Calculated properties

We ran r²SCAN+rVV10 on tin-119 Mössbauer spectra of BaPb₂Sn₃Te₆ (C2/m) and found that its average isomer shift relative to CaSnO₃ or SnO₂ is 3.66 mm/s.